Calculated properties

rev-vdW-DF2 run on Hf(HI)(NH)I₂/HfN(100) with mixed Hf/N termination (remark: the program warned about an electronic state) finished: Hf–N bond length in the adsorbate = 1.98 Å, N–H bond length in the adsorbate = 1.02 Å